Computed values

Compound & Space group & Case & Functional & Remark & Result \\
\hline
Sr$_{12}$Ga$_{4}$Al$_{10}$O$_{32}$Te & I$\bar{4}$ & - & HSE06 & - & computed band-gap energy 2.4 eV \\
La$_{7}$Ni$_{8}$InO$_{16}$(O$_{2}$)$_{8}$ & P1 & - & r2SCAN+U & - & theoretical density 5.63 g/cm3; E$_{hull}$ (compound itself excluded from the hull) 195 meV atom⁻¹ \\
Cd$_{3}$I$_{5}$ (cadmium iodide) & P$\bar{3}$m1 & - & r2SCAN+rVV10 & - & theoretical density 5.58 g/cm3; E$_{hull}$ (compound itself excluded from the hull) 14 meV atom⁻¹; E$_{coh}$ 2.06 eV per atom \\
AcSnGe (actinium tin germanide) & I4$_{1}$md & (105) slab & r2SCAN & - & E$_{surf}$ 0.5 J/m2 \\
PtReN2 & P63/mmc & (20-23) surface & PBEsol & - & E$_{surf}$ 2.7 J/m2 \\
Tb3ScS6 & Ia-3 & - & r2SCAN & - & G 30 GPa; elastic modulus (E) 79 GPa \\
Ru$_{2}$Re$_{3}$O$_{12}$ (ruthenium rhenium oxide) & Cmm2 & - & r2SCAN & the magnetic order is undecided & total magnetic moment per atom 0.1 Bohr magnetons per atom \\
LiNb$_{2}$S$_{4}$ (lithium niobium sulfide) & R$\bar{3}$m & - & r2SCAN+rVV10 & - & total magnetic moment per atom 0.0 Bohr magnetons per atom \\
MgBe$_{3}$(CO$_{3}$)$_{4}$(10$\bar{2}$) surface & C2 & - & r2SCAN+rVV10 & a learned potential puts a cut that couldn't be used 0.06 J/m² lower & depth of the valence band maximum below the vacuum level in semilocal DFT 8.95 eV; CBM depth below vacuum (semi-local functional) 2.33 eV \\
intermetallic Ca$_{5}$Pt$_{3}$ & P6$_{3}$/mcm & - & r2SCAN & - & total magnetic moment per atom 0.0 Bohr magnetons per atom \\
CrTe$_{7}$O$_{16}$ & P1 & - & HSE06 & - & computed E$_{g}$ (direct) 2.93 eV; computed band-gap energy (incl. SOC) 2.76 eV \\
Co$_{6}$InSnC$_{2}$ (cobalt indium tin carbide) & Fm$\bar{3}$m & - & r2SCAN & - & K$_{0}$ 203 GPa \\
intermetallic Mg$_{8}$TiHg$_{7}$(114) surface & Pmm2 & - & RPBE & - & DFT (RPBE) adsorption energy for H* -0.12 eV \\
Bi$_{5}$Zr$_{5}$Se$_{16}$ (bismuth zirconium selenide) & Cm & - & rev-vdW-DF2 & - & total magnetic moment per atom 0.0 Bohr magnetons per atom \\
intermetallic Sc$_{2}$Rh$_{3}$Pb$_{2}$ & P4/mmm & - & r2SCAN & - & theoretical density 9.75 g/cm3; E$_{coh}$ 4.93 eV per atom; total DOS at the Fermi energy 0.329 per eV per atom \\
Al2N & R3m & - & r2SCAN & - & atomic volume 13 Å³ per atom \\